DFT results

With r2SCAN+U+rVV10, we obtain for the rubidium manganese indium iodide RbMnInI$_4$ (P2$_1$/m, No. 11) a rubidium electric field gradient (V$_{zz}$) of -2.15 ×10²¹ V/m², a Rb quadrupolar asymmetry parameter η$_Q$ of 0.47, a magnitude of the Rb quadrupole coupling constant of 6.93 MHz, a highest ν$_{NQR}$(Rb) of 3.59 MHz, a manganese electric field gradient (V$_{zz}$) of 1.39 ×10²¹ V/m² and a Mn quadrupolar asymmetry parameter η$_Q$ of 0.58. Calculations on the barium strontium molybdenum oxide Ba$_2$SrMoO$_6$ (P2$_1$/c, No. 14) with DFT-r2SCAN yield an electron effective mass m$_e$* along the b direction of 0.86 m_0, an electron effective mass at 12° from the a axis of 0.95 m_0 and an electron effective mass at 12° from the normal to the ab plane of 1.4 m_0.